First-principles data

At the r2SCAN with HSE06 band edges level, lithium replacing cadmium in Ag4CdS7Si2 [No. 9] shows a transition level above valence band (0/-1) of 0.18 eV and a transition level below conduction band (0/-1) of 2.20 eV.
At the r2SCAN level, the (01-1) surface plane of K3NS2O6·H2O [No. 2] (O-terminated, with 2 O beneath, from the bulk band edges) shows an ionization potential of 5.9 eV.
According to DD-RSH-CAM, interstitial H in Cd3ZnTe4 [I-42m] has a transition level above valence band (+1/-1) of 1.35 eV and a transition level below conduction band (+1/-1) of 0.77 eV.
According to r2SCAN with HSE06 band edges, scandium on the barium site in AgBaS3Sc [No. 62] (remark: further charges may be stable) has a zero phonon line (hole capture at charge 0) of 1.62 eV, a relaxation energy (hole capture at charge 0) of 0.30 eV, a mean phonon energy (hole capture at charge 0) of 33 meV, a lower bound on the Huang Rhys factor (hole capture at charge 0) of 9.1, a classical barrier to nonradiative capture (hole capture at charge 0) of 1.45 eV and an emission peak if radiative (hole capture at charge 0) of 1.32 eV.
At the r2SCAN with HSE06 band edges level, cadmium on the sulfur site in NaCl-type CdS (at the allowed chemical potentials that minimize its formation energy) shows a formation energy with Fermi level at valence band top (charge +2) of -1.38 eV, a formation energy with Fermi level at valence band top (charge +1) of -0.16 eV and a formation energy with Fermi level at valence band top (charge 0) of 1.07 eV.
At the r2SCAN+U level, the (11-20) surface plane of NiO3Sn [No. 161] (O-terminated, with 2 O beneath) shows a filled surface states above valence top of 0.79 eV, an empty surface states below conduction bottom of 0.10 eV and a tensile surface stress averaged over directions of 1.4 N/m.
According to r2SCAN, the (110) surface of Mn2Al3 [P4132] (ending in half a plane of Al over Al) has a tensile surface stress averaged over directions of 0.9 N/m.
At the r2SCAN+rVV10 level, Ba8PtRh2 [No. 12] shows a theoretical layer band gap of 0.00 eV.